Computed values

Co₆Al₅Ga₃ (#6), Pm order with 58% unlike pairs / PBEsol / DOS near E_F (about ±0.4 eV): 0.706 states/eV per atom / energy measured from that of the Pm ordering with an unlike-pair fraction of 75%: 2.497 meV atom⁻¹
Hf₄NbS₈Te₂ (#156) / LDA / DOS near E_F (about ±0.4 eV): 0.296 states/eV per atom
Y5Ge3 (P63/mcm), at 6 GPa / AM05 / DOS near E_F (about ±0.4 eV): 0.633 states/eV per atom
BaMgZnGa₂ (#22) / vdW-DF2 / DOS near E_F (about ±0.4 eV): 0.478 states/eV per atom